Cs₂MgMnF₆ (P4/mmm)
functional: PBEsol+U
calculated bandgap energy: 4.09 eV

Ba₂Mg₆SiGe₂ (Amm2)
functional: DFT-PBEsol
average volume per atom: 25.5 Å^3/atom

TiMoAl6 (P4/mmm), neutral Ti vacancy, 32-atom cell
functional: DFT-PBEsol
density of states N(E) averaged over approximately EF ± 0.4 eV: 0.430 states/eV per atom

La4Zn2In (R-3m), (0001) surface, 8.4 Å film
functional: DFT-r2SCAN
E_vac − EF: 2.30 eV

Ti₄NbNi₃Ge₄ (Pm), neutral v_Ni center (3-fold site), 24 atoms/cell
functional: DFT-HSE06
density of states N(E) averaged over approximately EF ± 0.4 eV: 0.485 states/eV per atom

AlB₂ (P3̄m1), Nb_Al center, on 1 of 18 sublattice sites
functional: DFT-r2SCAN
substitution energy E_sub: -1.84 eV

K₂RuF₂Cl₄ (C2/m)
functional: DFT-HSE06
calculated E_LUMO − E_HOMO: 2.225 eV
maximum local spin moment: 1.344 μ_B

Co₂Cu₂Ag₃Al (P4mm)
functional: DFT-PBEsol
average volume per atom: 13.5 Å^3/atom

ScCoNiGe₂ (I4̄m2), neutral Sc_Ge center, 25-atom supercell, referenced to the pure elements
functional: PET-OMat-S (machine-learned potential)
E_f: 1.54 eV

W₂IrCo (P4/mmm), neutral v_Ir center, 32-atom supercell, referenced to the pure elements
functional: DFT-PBEsol
E_f: 4.01 eV

CaSb₂O₄ (C2/m), freestanding sheet, 1 layer thick
functional: rVV10
hole conductivity effective mass (directional harmonic mean): 1.075 m0

NbW₃Se₅Te₃ (P3m1), N_Se center (site 3 of 5), on 1 of 15 sublattice sites
functional: r²SCAN+rVV10
cell length a: 3.373 angstrom
c: 27.36 angstrom
mean dopant–neighbour distance over the 3 closest atoms: 2.010 angstrom
relative variation of the volume per atom: -1.251 %

Pt₂Cu₃Al₂ (R3m)
functional: EAM (force field)
remark: doubtful: it relaxed to a cell whose proportions differ from the given one's by over 8%
shear modulus (VRH average): 39.89 GPa
Young's modulus (Voigt–Reuss–Hill average): 108.7 GPa
elastic stiffness constant C11: 209.1 GPa
elastic stiffness constant C12: 113.4 GPa
elastic stiffness constant C13: 84.94 GPa
elastic stiffness constant C33: 200.3 GPa

MoCo₂Al (Fm3̄m)
functional: PET-OMat-S (machine-learned potential)
bulk modulus: 179 GPa

In4Al3As6Sb (Cm), Pb substituting for In (site 1 of 4), 1 in 12
functional: optB88-vdW
calculated E_LUMO − E_HOMO: 0.000 eV

Pb₇S₃Se₄ (C2/m), Br_S center (site 1 of 2), on 1 of 9 sublattice sites
functional: DFT-PBEsol
calculated E_LUMO − E_HOMO: 0.000 eV